First-principles data

[DFT-r2SCAN] InMoO4F in C2/m, at a pressure of 6 GPa: distance from molybdenum to the furthest atom in its first coordination sphere = 1.757 Å, volumetric strain = -17.57 %
[DFT-r2SCAN] Hf2Mo in Cmcm, +2% uniaxial strain along [010]: distance from molybdenum to the furthest atom in its first coordination sphere = 2.970 Å
[DFT-r2SCAN] MoCo2 in Cmcm: distance from molybdenum to the furthest atom in its first coordination sphere = 2.598 Å
[DFT-r2SCAN] Ta10MoW in C2/m, (001) biaxial strain, ε = +0.75%: distance from molybdenum to the furthest atom in its first coordination sphere = 2.876 Å, lattice strain Δd/d_0 of the (001) planes = -0.845 %
[DFT-PBEsol] Mn3Mo in Immm, -1.6% biaxial strain in the (001) plane: distance from molybdenum to the furthest atom in its first coordination sphere = 3.006 Å, lattice strain Δd/d_0 of the (001) planes = 1.669 %
[DFT-r2SCAN] V2MoO8 in Cmm2, +2% strain applied along the [100] axis: distance from molybdenum to the furthest atom in its first coordination sphere = 1.898 Å, mean transverse strain ε_trans = -0.834 %
[DFT-r2SCAN] HfMoGe in Pnma, (010) biaxial strain, ε = -0.5%: distance from molybdenum to the furthest atom in its first coordination sphere = 2.744 Å, lattice strain Δd/d_0 of the (010) planes = 0.584 %
[DFT-r2SCAN] Nb5VMo2 in C2, -4.5% uniaxial strain along [100]: distance from molybdenum to the furthest atom in its first coordination sphere = 3.323 Å, mean transverse strain ε_trans = 1.870 %